PET-OMat-S (machine-learned potential) run on TaTi2W5 [#139] finished: formation energy = -0.02 eV per atom
LDA run on Ru3Ga [Fm-3m] (remark: without LO-TO splitting) finished: top zone-centre optical mode = 215 1/cm